Computed values

Al(CH3CH(CH2)CH3)3 adsorbed on Al-terminated θ-CuAl2(001) precovered with 7.1 Cl per nm² (1.83 nm² cell) was studied in rev-vdW-DF2 (remark: a rough estimate, and no saddle; the path's top lies elsewhere), where its energy to press the molecule through the layer, relative to the gas equals 0.62 eV.
TiCl4 adsorbed on the CH3-precovered Al-terminated Al3Ti(110) surface (7.1 CH3/nm²) (1.4 nm² cell) was studied in rev-vdW-DF2 (remark: the layer has a lower arrangement that the search missed; the layer is metastable; a rough estimate, and no saddle), where its energy to press the molecule through the layer, relative to the gas equals 0.60 eV.
Within r2SCAN+rVV10//rev-vdW-DF2, Ti(N(CH3)2)2Cl2 adsorbed on Al-terminated γ-TiAl(110) precovered with 3.7 N(CH3)2 per nm² (1.37 nm² cell) (remark: the slab's lower magnetic state isn't used; a rough estimate, and no saddle) is found to have an energy to press the molecule through the layer, relative to the gas of 0.55 eV.
Within optB88-vdW//rev-vdW-DF2, adsorbed Si2H6 on Mo(321) with preadsorbed F at 10.8 atoms/nm² (1.11 nm² cell) (remark: a rough estimate, and no saddle; the path's top lies elsewhere) is found to have an energy to press the molecule through the layer, relative to the gas of 0.46 eV.
Within rev-vdW-DF2, adsorbed AlCl3 on NiAl(110) (mixed Al/Ni termination, CO precoverage 8.5 nm⁻²) (0.94 nm² cell) (remark: a rough estimate, and no saddle; the path's top lies elsewhere) is found to have an energy to press the molecule through the layer, relative to the gas of 0.52 eV.
Within rev-vdW-DF2, H2 adsorbed on Si-terminated TaSi2(10-12) precovered with 9.2 Cl per nm² (1.53 nm² cell) (remark: may include a further rebuilding of the surface; the layer is metastable; a rough estimate, and no saddle) is found to have an energy to press the molecule through the layer, relative to the gas of 0.65 eV.
Within RPBE//rev-vdW-DF2, TiBr4 adsorbed on Si-terminated C54-TiSi2(111) precovered with 17.6 H per nm² (1.36 nm² cell) (remark: the layer has a lower arrangement that the search missed; the search may have missed a lower arrangement of the layer; may include a further rebuilding of the surface; a rough estimate, and no saddle; the path's top lies elsewhere) is found to have an energy to press the molecule through the layer, relative to the gas of 1.71 eV.
TaCl5 on Al-terminated Al3Ta(110) with 4.3 I atoms per nm² preadsorbed (1.4 nm² cell) was studied in optB88-vdW//rev-vdW-DF2 (remark: a rough estimate, and no saddle; the path's top lies elsewhere), where its energy to press the molecule through the layer, relative to the gas equals 0.12 eV.